Calculated properties

formula, symmetry, system, functional, remark, result
(001)-oriented polar orthorhombic ZrO2 (space group Pca2_1) between short-circuited titanium-terminated TiN(111) electrodes, -, "8 cation planes thick, rock-salt TiN strained to fit the film, abrupt single-domain model, polarization counted from cubic fluorite, with 1 O added for each outermost cation at its top interface", LDA on r²SCAN+rVV10 geometries, not checked against measurements, change in mean electron barrier of both interfaces on polarization reversal (P_up − P_down) 0.09 eV; energy difference between polarization states (up minus down) -0.34 J/m²
boron nitride, F-43m, "B vacancy defect, M_tot = 1 μ_B at q = -2, M_tot = 0 μ_B at q = -3", HISS, "such barriers missed their lab check, and real ones can be far lower", "classical electron trapping barrier from configuration-coordinate potential energy curves, defect charge -2 before capture 1.44 eV; nonradiative electron capture barrier in the Marcus approximation, charge state -2 before capture 1.61 eV"
Ti at the Σ19 (331)[1-10] symmetric-tilt GB of fcc Al, -, "substitutional (Al replaced), solute loading 5.75 atoms per nm²", PBEsol + Landauer transport, the same calculation in r2SCAN missed its lab check on pure metals' clean boundaries; may not be converged, "increase in resistance-area product over the clean boundary 0.673 fΩ m²; resistance-area product 1.01 fΩ m²; ⟨R⟩, average electron reflection probability 59.6 %; G/A (Landauer) 0.5889 ×10¹⁵ S/m²"
H transfer to the surface (SiHCl3* → SiCl3* + H*) on the Si-terminated NbSi2(10-12) slab with a preadsorbed Cl layer of 9.1 atoms nm⁻², -, surface cell area 1.53 nm², harmonic transition-state theory on RPBE//rev-vdW-DF2, "the layer has a lower arrangement that the search missed; the surface itself rearranges; counts from the reactant's rearranged layer; the top may be too high, as its layer is in a higher form than the reactant's; the search may have missed a lower arrangement of the layer; may include a further rebuilding of the surface; may be too fast, as any rise to the separated fragments isn't counted", "log10 γ (reaction probability per gas-phase collision with the surface, no blocking by the layer, 300 °C) -30.7"
[Ga(C9H6NO)(H2O)4]2+ in water, -, "octahedral, singlet, ligand bound by 1 phenolic O and 1 ring N; ligand, in any protonation state: 8-hydroxyquinolinate", B3LYP-D4/C-PCM with no outer waters, -, O–H distance for the bond involving the most positive hydrogen atom 0.974 angstrom; vibrational zero-point energy 608.6 kJ/mol; co-ordination number of the gallium centre 6
4H-silicon carbide, -, "complex of an Al-on-Si substitution and an Al-on-Si substitution, both on k sites of Si, spin moment 2 μB in charge state 0 and 1 μB in charge state -1, metastable in charge state -1", HSE06, the spin is unsure; from an extrapolated curve; such values missed their lab check, "reorganisation energy λ for q = 0, starting at the q = -1 equilibrium geometry 0.12 eV; Huang–Rhys factor S for relaxation in charge state 0 from the geometry of charge state -1 1.4"
AlH3(N(CH3)3) adsorbed on Al-terminated θ-CuAl2(001) precovered with 0.5 iPr-amd per nm², -, "1.83 nm² cell, iPr-amd: N,N'-diisopropylacetamidinate", optB88-vdW//rev-vdW-DF2, the same calculation in rev-vdW-DF2 missed its lab check on clean surfaces, energy of adsorption (negative = exothermic) -1.65 eV
H3PO4-mediated Si–N bond cleavage in the Si(NH2)2(OH)-NHSiH3 cluster model of SiN_x in water, -, "second alternative to the lowest reaction path found, via an associative mechanism, 3 extra explicit waters, c(etchant) = 1 mol/L", LC-ωPBE-D3(BJ)/SMD//B3LYP-D4, this method missed its lab check; ωB97M-V's Si-N barriers are far below those from measured etch rates, ΔG‡ at 25 °C (maximum rise in G from the reactants or any prior minimum) 55.9 kJ/mol